Calculated properties

| Compound | Method | Remark | Result |
|---|---|---|---|
| single Co adatom on a 1-ML pseudomorphic Zn overlayer on Cu(111) | transition-state theory on r2SCAN+rVV10 | not checked against measurements; the added element's arrangement is assumed; only a scale, as the barrier is under 3 kT | per-path rate constant for hopping in the lowest-barrier direction at 25 °C 4.8e+11 s⁻¹; per-path rate constant for hopping in the lowest-barrier direction at 100 °C 6.9e+11 s⁻¹; per-path rate constant for hopping in the lowest-barrier direction at 250 °C 1e+12 s⁻¹; per-path rate constant for hopping in the lowest-barrier direction at 400 °C 1.3e+12 s⁻¹ |
| W/W(2 ML)/Mo(110) (single adatom, pseudomorphic film) | transition-state theory on PBEsol with r2SCAN+rVV10's prefactor | not checked against measurements; the added element's arrangement is assumed | per-path rate constant for hopping in the lowest-barrier direction at 25 °C 0.00019 s⁻¹; per-path rate constant for hopping in the lowest-barrier direction at 100 °C 0.30 s⁻¹; per-path rate constant for hopping in the lowest-barrier direction at 250 °C 1300 s⁻¹; per-path rate constant for hopping in the lowest-barrier direction at 400 °C 140000 s⁻¹ |
| Al adatom on Ru(0001) | transition-state theory on RPBE with r2SCAN+rVV10's prefactor | the same calculation in r2SCAN+rVV10 missed its lab check on barriers; only a scale, as the barrier is under 3 kT | per-path rate constant for hopping in the lowest-barrier direction at 400 °C 2e+11 s⁻¹ |
| a single Ti adatom on one layer of pseudomorphic Ti on Ta(110) | transition-state theory on RPBE with PBEsol's prefactor | not checked against measurements; functionals disagree on its spin; the added element's arrangement is assumed; only a scale, as the barrier is under 3 kT | per-path rate constant for hopping in the lowest-barrier direction at 25 °C 4e+11 s⁻¹; per-path rate constant for hopping in the lowest-barrier direction at 100 °C 5.8e+11 s⁻¹; per-path rate constant for hopping in the lowest-barrier direction at 250 °C 8.9e+11 s⁻¹; per-path rate constant for hopping in the lowest-barrier direction at 400 °C 1.1e+12 s⁻¹ |
| a single Ti adatom on graphene | transition-state theory on r2SCAN+rVV10 | this method missed its lab check on barriers | per-path rate constant for hopping in the lowest-barrier direction at 25 °C 4e+07 s⁻¹; per-path rate constant for hopping in the lowest-barrier direction at 100 °C 5.1e+08 s⁻¹; per-path rate constant for hopping in the lowest-barrier direction at 250 °C 9.4e+09 s⁻¹; per-path rate constant for hopping in the lowest-barrier direction at 400 °C 4.7e+10 s⁻¹ |
| Co adatom on Rh(111) | transition-state theory on RPBE with PBEsol's prefactor | the same calculation in r2SCAN+rVV10 missed its lab check on barriers; only a scale, as the barrier is under 3 kT | per-path rate constant for hopping in the lowest-barrier direction at 400 °C 2e+11 s⁻¹ |
| a single Mo adatom on two layers of pseudomorphic Ag on W(110) | transition-state theory on r2SCAN+rVV10 | not checked against measurements; a lower site may have been missed; the added element's arrangement is assumed | per-path rate constant for hopping in the lowest-barrier direction at 25 °C 4.1e+08 s⁻¹; per-path rate constant for hopping in the lowest-barrier direction at 100 °C 2.3e+09 s⁻¹; per-path rate constant for hopping in the lowest-barrier direction at 250 °C 1.6e+10 s⁻¹; per-path rate constant for hopping in the lowest-barrier direction at 400 °C 4.7e+10 s⁻¹ |
| a single Mo adatom on Co(0001) with Zr in a quarter of its top layer | transition-state theory on RPBE | not checked against measurements; a lower route may have been missed; functionals disagree on its spin; the added element's arrangement is assumed | per-path rate constant for hopping in the lowest-barrier direction at 25 °C 5.4e-06 s⁻¹; per-path rate constant for hopping in the lowest-barrier direction at 100 °C 0.022 s⁻¹; per-path rate constant for hopping in the lowest-barrier direction at 250 °C 270 s⁻¹; per-path rate constant for hopping in the lowest-barrier direction at 400 °C 52000 s⁻¹ |